DFT results

## 4H-SiC, iridium interstitial, 4H polytype, charge 0, spin 1/2, about C1 symmetry, nucleus: Si with 4 C at 1.77 to 1.89 Å, 1.77 Å from the atom with the most spin
PBEsol on HSE06 geometries results
remark: the isotropic part lacks core polarization
isotropic part of the ²⁹Si hyperfine tensor: -27.7 MHz
axial spin-dipolar term b of the ²⁹Si A-tensor (A∥ = a_iso + 2b): -2.49 MHz

## diamond cubic Si (Fd-3m, no. 227), rhenium interstitial, charge 0, spin 1/2, about D2 symmetry, nucleus: Si with 4 Si at 2.35 to 2.39 Å and 1 Re at 2.72 Å, 2.72 Å from the atom with the most spin, mean of 2 alike, the lower in axial coupling's size of 2 such
DD-PBE0 on HSE06 geometries results
remark: rough, as it's sensitive to the k-mesh; the isotropic part lacks core polarization
isotropic part of the ²⁹Si hyperfine tensor: 8.72 MHz
axial spin-dipolar term b of the ²⁹Si A-tensor (A∥ = a_iso + 2b): -0.36 MHz

## h-BN (P63/mmc), C on B's site next to Si on B's site, at the measured lattice, charge +1, spin 1/2, about C1 symmetry, nucleus: Si with 3 N at 1.68 to 1.74 Å, part of the defect and with the most spin
HSE06 hybrid DFT results
remark: the isotropic part lacks core polarization
isotropic part of the ²⁹Si hyperfine tensor: -915 MHz
axial spin-dipolar term b of the ²⁹Si A-tensor (A∥ = a_iso + 2b): -61.8 MHz

## Si2N2O (Cmc21), vanadium (V, which isn't a vacancy) on Si's site, charge -2, spin 3/2, about C1 symmetry, nucleus: Si with 1 O at 1.65 Å and 3 N at 1.65 to 1.76 Å, 2.99 Å from the atom with the most spin
HSE06 hybrid DFT results
remark: the isotropic part lacks core polarization
isotropic part of the ²⁹Si hyperfine tensor: -8.25 MHz
axial spin-dipolar term b of the ²⁹Si A-tensor (A∥ = a_iso + 2b): -0.34 MHz

## β-Si3N4 (P63/m), interstitial Ag, charge -2, spin 1/2, about Cs symmetry, nucleus: Si with 4 N at 1.69 to 1.75 Å, 3.2 Å from the atom with the most spin, mean of 2 alike
PBEsol on HSE06 geometries results
remark: this charge is never the stable one; the isotropic part lacks core polarization
isotropic part of the ²⁹Si hyperfine tensor: -38.2 MHz
axial spin-dipolar term b of the ²⁹Si A-tensor (A∥ = a_iso + 2b): -1.96 MHz

## HfZrO4 (Pc), Mg on Hf's site next to Si on Hf's site, polar orthorhombic phase, Hf and Zr in alternate (001) planes, charge -1, spin 1/2, about C1 symmetry, nucleus: Si with 4 O at 1.60 to 1.69 Å and 1 Zr at 2.94 Å, part of the defect, 3.24 Å from the atom with the most spin
r2SCAN on HSE06 geometries results
remark: this charge is never the stable one; the isotropic part lacks core polarization
isotropic part of the ²⁹Si hyperfine tensor: 2.57 MHz
axial spin-dipolar term b of the ²⁹Si A-tensor (A∥ = a_iso + 2b): -0.39 MHz

## HfSiO4 (I41/amd), Si on Hf's site next to Y on Hf's site, charge 0, spin 1/2, about Cs symmetry, nucleus: Si with 5 O at 1.72 to 1.83 Å and 1 Si at 2.51 Å, part of the defect, 2.72 Å from the atom with the most spin
PBEsol on HSE06 geometries results
remark: a lower, rearranged state exists; the isotropic part lacks core polarization
isotropic part of the ²⁹Si hyperfine tensor: 1.52 MHz
axial spin-dipolar term b of the ²⁹Si A-tensor (A∥ = a_iso + 2b): -0.28 MHz

## zinc-blende SiGe, niobium-on-silicon substitution, an ordered alloy, charge -1, spin 1, about Td symmetry, nucleus: Si with 4 Ge at 2.38 to 2.40 Å, 3.96 Å from the atom with the most spin, mean of 12 alike
PBEsol on HSE06 geometries results
remark: the isotropic part lacks core polarization
isotropic part of the ²⁹Si hyperfine tensor: -27.1 MHz
axial spin-dipolar term b of the ²⁹Si A-tensor (A∥ = a_iso + 2b): -0.66 MHz

## wurtzite AlN (P63mc), Si on Al's site next to a vacancy of Al, charge -1, spin 1/2, about C1 symmetry, nucleus: Si with 4 N at 1.68 to 1.81 Å, part of the defect, 5.02 Å from the atom with the most spin
DD-PBE0 on HSE06 geometries results
remark: the isotropic part lacks core polarization
isotropic part of the ²⁹Si hyperfine tensor: -0.37 MHz
axial spin-dipolar term b of the ²⁹Si A-tensor (A∥ = a_iso + 2b): -0.15 MHz

## alpha-quartz SiO2 (P3221), B on Si's site next to interstitial Li, charge -1, spin 1/2, about C1 symmetry, nucleus: Si with 4 O at 1.66 to 1.75 Å and 1 Li at 2.60 Å, with the most spin
HSE06 hybrid DFT results
remark: this charge is never the stable one; the isotropic part lacks core polarization
isotropic part of the ²⁹Si hyperfine tensor: -737 MHz
axial spin-dipolar term b of the ²⁹Si A-tensor (A∥ = a_iso + 2b): -34.8 MHz